With DFT-r2SCAN, we obtain for substitutional Mo at the Ni site of the Σ5 (310)[001] symmetric tilt grain boundary in CsCl-type NiAl (solute concentration at the boundary of 1 atom/0.78 nm²) (remark: not checked against measurements) an E_seg at the most stable segregation site, relative to a substitutional site in bulk NiAl (negative if bound) of -1.14 eV.